| crystal | symmetry | case | functional | remark | ballistic conductance per width [G₀/nm] | ballistic conductance per cross-sectional area [×10¹⁵ S/m²] | ratio to the bulk's ballistic conductance per area | ratio to the bulk's conductivity (at the same constant relaxation time) | ratio to the clean film's ballistic conductance (along the same crystal direction) |
|---|---|---|---|---|---|---|---|---|---|
| cubic CoSi<sub>2</sub> (cobalt disilicide) | Fm-3m, #225 | substrate-free layer, 0.61 nm thick, parallel to the (111) plane, 6 atomic planes, both sides ending in Si 0.77 Å above the adjacent Co plane as cut, ordered Cl overlayer adsorbed on the upper side at 8.2 atoms nm⁻², current in the [1-21] direction at 300 K | r²SCAN | not checked against measurements | 4.25 | 0.537 | 0.661 | 0.668 | 0.518 |